Calculated properties

Compound  Case  Method  Spontaneous polarization (half the charge switched along c) [μC/cm²]
wurtzite-type Al0.67Sc0.33N with gallium substituted on 8.33% of the cation sites  (0001) film at -2% biaxial strain, one quasi-random Al28Sc16Ga4N48 cell, uniform polarization reversal through the layered hexagonal structure  DFT (PBEsol)  123.1
wurtzite-type Ga0.75Sc0.25N with boron substituted on 8.33% of the cation sites  stress-free, one quasi-random Ga32Sc12B4N48 cell, uniform polarization reversal through the layered hexagonal structure  DFT (PBEsol)  126.6
wurtzite-type GaN with yttrium substituted on 33.3% of the cation sites  (0001) film at +3% biaxial strain, one quasi-random Ga32Y16N48 cell, uniform polarization reversal through the layered hexagonal structure  DFT (PBEsol)  90.0
wurtzite-type AlN with scandium substituted on 50% of the cation sites  (0001) film at 0% biaxial strain, one quasi-random Al24Sc24N48 cell, uniform polarization reversal through the layered hexagonal structure  r2SCAN meta-GGA  86.4